DFT results

crystal & symmetry & method & result \\
\hline
orthorhombic Zr₅Ga & Cmmm & r²SCAN & imaginary dielectric function ε_2 (interband only) at 0.5 eV 81; imaginary dielectric function ε_2 (interband only) at 0.75 eV 63; imaginary dielectric function ε_2 (interband only) at 1 eV 53; imaginary dielectric function ε_2 (interband only) at 1.25 eV 43; imaginary dielectric function ε_2 (interband only) at 1.5 eV 34; imaginary dielectric function ε_2 (interband only) at 2 eV 23 \\
MgCu2-type PrFe₂ & - & r²SCAN & electron occupation of the 5d subshell per praseodymium atom 2.7; E_F-referenced center of mass of the occupied Pr 5d partial DOS -2.07 eV; electron occupation of the 3d subshell per iron atom 6.7; E_F-referenced center of mass of the occupied Fe 3d partial DOS -2.42 eV \\